Computed values

When Li4ZnReO6 [C2] is calculated with r2SCAN meta-GGA, the absolute value of the nuclear quadrupole coupling constant of rhenium is 246 MHz and the max. NQR freq. (Re) is 73.7 MHz.
We ran r2SCAN meta-GGA on TcSeS [F-43m] and found that its theoretical smallest direct gap is 0.61 eV.
When C10H6CuN4O4 [P2_1/c] is calculated with r²SCAN+rVV10, the V/N is 9.8 Å^3/atom.
We ran r2SCAN meta-GGA on Ca2ZnIn3 [Cm] and found that its B_0 is 46 GPa.